- tetragonal Sb2OTe2 (No. 129): HSE06+D3 energy of formation -0.32 eV per atom
- wurtsalt ZnZrN2: PBEsol, with the gap widened to HSE06's electronic permittivity with the gap widened to HSE06's 7.6, static permittivity with the gap widened to HSE06's 41.4
- Y2Mo3Ge4 (Pnma): r²SCAN net moment 0.00 μB per atom
- InAlSeS2 (Cmc21): r2SCAN+rVV10 shear modulus 21 GPa, Young's modulus 53 GPa
- W3Ni2N (P4132): r²SCAN energy of formation -0.19 eV per atom
- tetragonal SrMnSbF (No. 129): HSE06 calculated band gap 1.46 eV
- orthorhombic Ba4Zn3Ga (No. 25): r2SCAN+rVV10 bulk modulus 25 GPa
- orthorhombic CsBiZnTe3 (No. 63): r2SCAN+rVV10 bulk modulus 22 GPa
- monoclinic Ga4TiO8 (No. 12): r2SCANh static permittivity 30.1
- monoclinic Hg2Ge2AsP3 (No. 5): Boltzmann equation in r2SCAN share of the lattice thermal conductivity that is tunnelling between modes at 300 K by the Boltzmann equation in r2SCAN 2.91 %, mean width of the phonons, as a share of their frequency, in r2SCAN at 300 K 1.5 %
- MnP-type RuP: r²SCAN volume 13.5 Å³ per atom
- monoclinic Ba3V4O13 (No. 15): r2SCANh electronic permittivity 3.20, lowest optical vibration at Γ 51 cm⁻¹, highest vibration at Γ, with the longitudinal shift 1008 cm⁻¹
- ε-Zn(OH)2: r2SCAN+D4 net moment 0.00 μB per atom
- NaCl-type ScBi: r²SCAN volume 27.1 Å³ per atom
- MnCuSb2 (P-3m1): r²SCAN calculated band gap 0.00 eV
- monoclinic Ca2Sn3O8 (No. 12): Meep, on r2SCAN with the gap of HSE06 wire-grid extinction ratio at 248 nm 1.6 dB, wire-grid transmittance at 248 nm 93 %